A nanosheet of BiSb₃Se₃Te₃ (Pm) (1 layer) was studied in PBE+D3 (remark: doubtful), where its ionization energy equals 5.0 eV.
Within LDA, a nanosheet of Tl₅InI₆ (remark: doubtful) is found to have an ionization energy of 4.9 eV.
The (0001) surface of beta-Si3N4 (P63/m) (4.4 Å film) was studied in HSE06@PBE, where its ionization energy equals 6.8 eV.
Within LDA, a nanosheet of In₃GaSe₄ (Cm) (2 layers) (remark: doubtful) is found to have an ionization energy of 5.5 eV.
Within HSE06+D4, Ga₂In₃As₅(11-20) (R3m) (8.4 Å film) is found to have an ionization energy of 5.3 eV.
chalcopyrite CdSnAs₂(110) (I-42d) (8.6 Å film) was studied in GGA-PBE, where its ionization energy equals 4.9 eV.
Within GGA-PBE, chalcopyrite CuAlTe₂(110) (4.3 Å film) is found to have an ionization energy of 5.5 eV.
A nanosheet of 1T-HfSe₂ (3 layers) was studied in PBE0@PBE, where its ionization energy equals 6.2 eV.
Within vdW-DF-cx, InAlO₃(11-20) (R3c) (10.3 Å film) is found to have an ionization energy of 6.7 eV.
Ge₆Si(001) (C2/m) (9.2 Å film, hydrogen-capped) was studied in PBE0@PBE, where its ionization energy equals 5.1 eV.
rock-salt SrO(001) (13.0 Å film) was studied in LAK, where its ionization energy equals 3.9 eV.
CdZn₂Se₃(10-10) (P6₃mc) (3.5 Å film) was studied in GGA-PBE, where its ionization energy equals 5.4 eV.
Within PBE+D3(BJ), CdHgZnTe₃(010) (Imm2) (11.4 Å film) is found to have an ionization energy of 5.1 eV.
Within PBEsol+D3(BJ), Ge(110) (Ia-3) (4.9 Å film, hydrogen-capped) is found to have an ionization energy of 4.8 eV.
wurtzite AlP(10-10) (16.7 Å film) was studied in AM05, where its ionization energy equals 5.4 eV.
The (001) surface of rock-salt RbCl (Fm-3m) (9.8 Å film) was studied in HSE06@PBE, where its ionization energy equals 7.1 eV.
The (001) surface of InNbO4 (P2/c) (10.3 Å film) was studied in LDA, where its ionization energy equals 6.9 eV.
The (11-20) surface of ferroelectric LiNbO3 (R3c) (7.7 Å film) was studied in HSE06@PBE, where its ionization energy equals 8.3 eV.
Within HSE06@PBE, Cd₂SnO₄(010) (Pbam) (14.9 Å film) is found to have an ionization energy of 7.1 eV.
Within LDA, a nanosheet of In₂SeS (R3m) (2 layers) (remark: doubtful) is found to have an ionization energy of 5.7 eV.
A nanosheet of Ga₆TeSe₂S₃ was studied in GGA-PBE (remark: doubtful), where its ionization energy equals 5.7 eV.
Within PBEsol+D3(BJ), a nanosheet of Ga₂TeSe (R3m) (2 layers) (remark: doubtful) is found to have an ionization energy of 4.9 eV.
The (11-20) surface of Na3Cl2Br (P-6m2) (8.0 Å film) was studied in HSE06, where its ionization energy equals 7.5 eV.
TiGeO₄(010) (Cmmm) (12.9 Å film) was studied in LDA, where its ionization energy equals 7.9 eV.
Within PBE+D3(BJ), a nanosheet of BiSbSeTe₂ (R3m) (1 layer) (remark: doubtful) is found to have an ionization energy of 5.2 eV.
Within GGA-PBEsol, the (11-20) surface of delafossite AgInO2 (R-3m) (4.9 Å film) is found to have an ionization energy of 5.1 eV.
Within GGA-PBE, alpha-CdSO₄(100) (13.2 Å film) is found to have an ionization energy of 7.6 eV.
Within PBE+D3(BJ), a nanosheet of Sb₂SeSTe (P2/m) (1 layer) is found to have an ionization energy of 5.6 eV.
CdZn₃S₂Se₂(11-20) (P3m1) (8.0 Å film) was studied in GGA-PBE, where its ionization energy equals 5.9 eV.
HgP₄(010) (P2₁/c) (13.0 Å film) was studied in LDA, where its ionization energy equals 5.1 eV.
Within GGA-PBE, Ga₅As₄Sb(11-20) (R3m) (4.1 Å film) is found to have an ionization energy of 5.1 eV.
Cu₂InAlO₄(10-10) (P-3m1) (5.3 Å film) was studied in GGA-PBEsol, where its ionization energy equals 5.0 eV.